Calculations on a tin-for-hafnium substitution adjacent to a tin-for-hafnium substitution in m-HfO2 (charge +1, spin 1/2, about C1 symmetry, nucleus: O with 2 Sn at 2.05 to 2.10 Å and 1 Hf at 2.10 Å, 2.7 Å from the atom with the most spin) with PBEsol on HSE06 geometries (remark: the sign means little, as η is near 1) yield a ¹⁷O quadrupole coupling constant of 2.58 MHz.
With r2SCAN on HSE06 geometries, we obtain for the copper interstitial adjacent to a lanthanum-for-aluminum substitution in α-Al2O3 in R-3c, No. 167 (charge +3, spin 1, about C1 symmetry, nucleus: O with 1 Cu at 1.92 Å and 4 Al at 1.93 to 2.14 Å, 1.92 Å from the atom with the most spin) (remark: the sign means little, as η is near 1) a ¹⁷O quadrupole coupling constant of -3.30 MHz.